DFT results

At the r2SCAN ΔSCF on r2SCAN+rVV10 geometries level, a C atom (bonded to 3 F and C; C-F 1.35 to 1.36 Å, C-C 1.49 Å) of intact adsorbed hexafluoroacetylacetone (enol) on fully NH-covered TiN(111), with NH on the N sites that continue the bulk lattice (coverage = 1.08/nm2) (remark: not checked against measurements; an idealized termination; a bond of the surface opens) shows a core-level C 1s binding-energy shift (relative to C bonded to 3 F and C in gaseous Hhfac, 1.34, 1.34, 1.34 and 1.52 Å from its heavy neighbours, after adding the adsorbate-free surface's work function) of -4.57 eV, an initial-state part of the C 1s shift (relative to C bonded to 3 F and C in gaseous Hhfac, 1.34, 1.34, 1.34 and 1.52 Å from its heavy neighbours, after adding the adsorbate-free surface's work function) of -2.71 eV and a final-state (screening) part of the C 1s shift (relative to C bonded to 3 F and C in gaseous Hhfac, 1.34, 1.34, 1.34 and 1.52 Å from its heavy neighbours, after adding the adsorbate-free surface's work function) of -1.86 eV.

According to RPBE ΔSCF on r2SCAN+rVV10 geometries, a C atom (bonded to H and 2 C, and to Cu of the surface; one of 2 alike) of intact adsorbed ScCp3 on pristine copper (111) substrate (coverage = 1.14/nm2) (remark: not checked against measurements; partly dissociated, with a bond stretched by over 18%) has a core-level C 1s binding-energy shift (relative to C bonded to H, 2 C and Sc in gaseous ScCp3, after adding the adsorbate-free surface's work function) of -0.69 eV.

According to HSE06 ΔSCF on r2SCAN+rVV10 geometries, a C atom (in C4H10Al; bonded to 2 H, C and Al, and to Hf of the surface) of reacted AlEt3 (split into C4H10Al (on Hf and O) and C2H5 (on Hf)) on bare monoclinic HfO2(001) (coverage 0.95 per nm²) (remark: not checked against measurements; the surface is metastable, as it has a lower form; other products may be lower) has a XPS chemical shift of C 1s with respect to C bound to 2 H, C and Al in gaseous triethylaluminium of -0.49 eV.

According to r2SCAN ΔSCF on r2SCAN+rVV10 geometries, a C atom (in C4H13N2Si; bonded to 3 H and C; one of 2 alike) of the adsorbed product of the step N-SiH2(NEt2)* + NH2 → N-SiH(NH2)(NEt2)* + H (earlier: SiH2(NEt2)2 binds at N-H and loses NEt2 as HNEt2) on β-Si₃N₄(0001) surface with 6.0 NH₂ and 6.0 NH groups per nm² (coverage = 0.67/nm2) (remark: not checked against measurements; the product may have lower forms) has a core-level C 1s binding-energy shift relative to C bonded to 3 H and C in gaseous SiH2(NEt2)2 of -0.96 eV, an initial-state part of the C 1s shift (relative to C bonded to 3 H and C in gaseous SiH2(NEt2)2) of -0.28 eV and a final-state (screening) part of the C 1s shift (relative to C bonded to 3 H and C in gaseous SiH2(NEt2)2) of -0.68 eV.

At the r2SCAN ΔSCF on r2SCAN+rVV10 geometries level, a C atom (in C12H29N3Ta; bonded to 2 H, N and C; 4.0 Å above the adsorbate-free surface's top heavy atom) of the adsorbed product of the step O-H* + Ta(NtBu)(NEt2)3 → O-Ta(NtBu)(NEt2)2* + HNEt2 on hydroxylated (0001) surface of hexagonal La₂O₃ with 10.0 OH groups per nm² (coverage = 0.83/nm2) (remark: not checked against measurements; one of several forms of this termination; the surface is metastable, as it has a lower form; the product may have lower forms; a little less sure, as it converged slowly) shows a core-level C 1s binding-energy shift (relative to C bonded to 2 H, N and C in gaseous Ta(NtBu)(NEt2)3, a mean over 6 such atoms) of -1.72 eV and a final-state (screening) part of the C 1s shift (relative to C bonded to 2 H, N and C in gaseous Ta(NtBu)(NEt2)3, a mean over 6 such atoms) of -0.76 eV.

At the PBEsol ΔSCF on r2SCAN+rVV10 geometries level, a C atom (in C6H19HfInN3O2; bonded to 3 H and N; 4.9 Å above the adsorbate-free surface's top heavy atom; one of 5 alike) of the adsorbed product of the step In-O-H* + Hf(NMe2)4 → In-O-Hf(NMe2)3* + HNMe2 (earlier: InMe3 binds at O-H and loses Me as CH4, then H2O replaces the grafted group's Me with OH, releasing CH4 (twice)) on α-cristobalite SiO2(101) with 4.9 single silanols per nm² (coverage 0.61 per nm²) (remark: not checked against measurements; the product may have lower forms) shows a carbon 1s core-electron binding-energy shift relative to C bonded to 3 H and N in gaseous Hf(NMe2)4, averaged over 8 such atoms of 0.87 eV.

According to HSE06 ΔSCF on r2SCAN geometries, the complex formed by C substituting for O and the Cu interstitial in α-aluminum oxide (charge -1, atom: C with 4 Al at 1.86 to 1.95 Å and 1 Cu at 1.89 Å, part of the defect) (remark: such values missed their lab check) has a C 1s core-level binding energy shift relative to substitutional C on the Al site in charge state +1 of -13.14 eV.

At the r2SCAN ΔSCF on r2SCAN+rVV10 geometries level, a C atom (in C6H5S; bonded to H and 2 C) of reacted PhSH (split into C6H5S (on Ru) and H (on Ru)) on pristine ruthenium (0001) substrate (coverage = 0.99/nm2) (remark: not checked against measurements; other products may be lower) shows a core-level C 1s binding-energy shift (relative to C bonded to H and 2 C in gaseous PhSH, C-C 1.39 to 1.40 Å, after adding the adsorbate-free surface's work function) of -0.71 eV, an initial-state part of the C 1s shift (relative to C bonded to H and 2 C in gaseous PhSH, C-C 1.39 to 1.40 Å, after adding the adsorbate-free surface's work function) of 2.21 eV and a final-state (screening) part of the C 1s shift (relative to C bonded to H and 2 C in gaseous PhSH, C-C 1.39 to 1.40 Å, after adding the adsorbate-free surface's work function) of -2.92 eV.

At the PBEsol ΔSCF on r2SCAN+rVV10 geometries level, a C atom (in C4H9S; bonded to 3 H and C) of reacted BuSH (split into C4H9S (on Zr) and H (on O)) on pristine (1̄11) facet of m-ZrO₂ (coverage = 0.75/nm2) (remark: not checked against measurements; other products may be lower) shows a core-level C 1s binding-energy shift (relative to C bonded to 3 H and C in gaseous BuSH) of -0.81 eV.

At the PBEsol ΔSCF on r2SCAN+rVV10 geometries level, a C atom (bonded to 3 H and C) of intact adsorbed BuSH on p(2×2) asymmetric-dimer reconstruction of clean Ge(100) (coverage = 0.78/nm2) (remark: not checked against measurements) shows a core-level C 1s binding-energy shift (relative to C bonded to 3 H and C in gaseous BuSH) of -1.14 eV.

According to PBEsol ΔSCF on HSE06 geometries, a C atom (bonded to 4 Si at 1.88 Å; 3.1 Å from the defect's centre; 3.7 Å into the 4H-SiC from the interface) at a C vacancy (charge 0; 6.9 Å into the 4H-SiC from the interface) in a stack of heterostructure of SiO₂ on 4H-SiC with (112̄0) substrate orientation (remark: atoms' shifts narrowly missed their lab check; one small model of the interface) has a C 1s core-level shift (CLS) referenced to the average binding energy inside the 4H-SiC with the defect absent of -0.03 eV, an initial-state contribution to the C 1s core-level shift relative to the mean line position inside defect-free 4H-SiC of 0.06 eV and a C 1s CLS, final-state part (ref. mean line inside defect-free 4H-SiC) of -0.09 eV.

At the RPBE ΔSCF on r2SCAN+rVV10 geometries level, a C atom (bonded to H and 2 C; one of 5 alike) of intact adsorbed aniline on pristine aluminum (111) substrate (coverage = 0.91/nm2) (remark: not checked against measurements) shows a core-level C 1s binding-energy shift (relative to C bonded to H and 2 C in gaseous aniline, a mean over 5 such atoms, after adding the adsorbate-free surface's work function) of -1.12 eV.